Simulation summary

Ti$_4$CN$_3$ (space group Cmmm, #65), (001) biaxial strain, ε = +2% | CHGNet 0.3.0 (machine-learned potential) | mean atomic volume 9.9 A^3/atom
ScB3N4 (space group Imm2) | rVV10 | mean atomic volume 10.0 A^3/atom
Ba2 Hf1 O6 Ru1 (space group Fm-3m), uniaxial strain ε = -0.75% along [001] | PBEsol | mean atomic volume 13.3 A^3/atom
GeSb$_2$S$_4$ (space group I-4m2, #119) | PBEsol | mean atomic volume 22.4 A^3/atom